Computed values

| Formula | Space group | System | Theory | Calculated Eg [eV] |
|---|---|---|---|---|
| TaRu2Fe | Fm-3m | (110) surface, 6.5 Å film | r²SCAN | 0.00 |
| C2FeSc | P4/nmm | - | HSE | 0.00 |
| S2SnSr | Cm | (010) face, film thickness 5.9 Å | r²SCAN | 2.11 |
| BaSr3Cu2 | C2/m | (110) surface, 8.3 Å film | r²SCAN | 0.00 |
| CaMgO4 | P21/c | - | HSE | 5.88 |
| Br6InSnY | P312 | (11-20) face, film thickness 11.1 Å | HSE | 3.47 |
| EuHg | Pm-3m | (110) face, film thickness 13.4 Å | HSE | 0.00 |
| KPZn | P6_3/mmc | (11-20) face, film thickness 10.1 Å | HSE | 1.97 |
| FeHf4Si | P4/mcc | (101) face, film thickness 8.2 Å | r²SCAN+rVV10 | 0.00 |
| Mg3SnSe4 | I-42m | (100) surface, 6.1 Å film | GGA-PBEsol | 1.11 |
| Sb2Sc6W | P-62m | (10-10) face, film thickness 19.6 Å | r²SCAN+SOC | 0.00 |
| In2Se8Zn5 | I-4m2 | - | GGA-PBEsol | 0.90 |